Calculated properties

| Compound | Symmetry | System | Functional | Volume [Å^3/atom] |
|---|---|---|---|---|
| ordered SrZr0.5Ti0.5O3 | Fm-3m, #225 | - | MACE-MPA-0 (machine-learned potential) | 13.5 |
| TaNbCN | R3m | +1.5% biaxial strain in the (11-20) plane | PET-OMat-S (machine-learned potential) | 11.4 |